First-principles data

| Crystal | Case | Method | Remark | Result |
|---|---|---|---|---|
| amorphous MoO3 with an OH density of 4.1 nm⁻², as a model of native Mo oxide | reaction Ru(cymene)(chd) → Ru(cymene)* + chd (Ru(cymene)(chd) = (1,3-cyclohexadiene)(p-cymene)ruthenium), 1.46 nm² surface unit cell, gas-phase pressure of 10 Pa | transition-state theory on rev-vdW-DF2//r²SCAN+rVV10 | this method missed its lab check on sticking probabilities; a lower path may exist; an upper limit; from a constrained structure, not a true saddle; its electronic state is in doubt; one patch of a glass that a learned potential made; with estimated vibrations | log10 of the site-normalised net rate (s⁻¹) at 150 °C, parallel reactions not considered -7.5; log10 of the site-normalised net rate (s⁻¹) at 250 °C, parallel reactions not considered -4.8; log10 of the site-normalised net rate (s⁻¹) at 350 °C, parallel reactions not considered -4.3; log10 of the site-normalised net rate (s⁻¹) at 450 °C, parallel reactions not considered -4.0 |
| hydroxylated m-ZrO2(-111) with 4.5 × 10¹⁴ bridging OH/cm² | reaction O-H* + MoO2(acac)2 → O-MoO(OH)(acac)2* (MoO2(acac)2 = bis(acetylacetonato)dioxomolybdenum), 1.33 nm² surface unit cell, gas-phase pressure of 10 Pa | transition-state theory on HSE06-D3(BJ)//r²SCAN+rVV10 | r2SCAN+rVV10 missed its lab check on sticking probabilities; crowded by its periodic images; includes a rearrangement of the surface; with estimated vibrations | lg(k/s⁻¹) for the reaction starting from the adsorbed state, 250 °C -1.3 |
| amorphous SiO2 with 4.1 F per nm² | (1-ethyl-1,4-cyclohexadiene)(ethylbenzene)ruthenium adsorbed, 1.45 nm² cell, gas at 10 Pa | transition-state theory on HSE06-D3(BJ)//r²SCAN+rVV10 | not checked against measurements; crowded by its periodic images; one patch of a glass that a learned potential made; the slab has a lower form | base-10 logarithm of the equilibrium fractional coverage of the intact adsorbate at 250 °C, without reactions -5.9 |
| Si0.5Ge0.5(100)-(2×1), with one H on each dimer atom | reaction Ge-H* + MoOCl4 → Ge-Cl* + MoHOCl3, 1.22 nm² cell | HSE06-D3(BJ)//r²SCAN+rVV10 | r2SCAN+rVV10 missed its lab check on barriers; one random arrangement of the alloy | ΔETS (vs. separated reactants) -0.22 eV |